Crystal  System  Method  Remark  Quadrupole coupling C_Q of ⁷¹Ga [MHz]
amorphous InGaO_x (In/Ga = 1/1)  Ga atom (bonded to 4 O at 1.81 to 1.88 Å), defect-free, quenched sample 4  HSE06 on r²SCAN geometries  such values missed their lab check; a learned potential made the glass  23.3